[DFT-PBEsol] orthorhombic CoGe2 (cobalt digermanide) (space group Cmce), at 4 GPa: theoretical band gap = 0.0 eV; vs lab value: CoGe2 (phase not stated) at ambient pressure: band gap = 0 eV (metallic, no gap)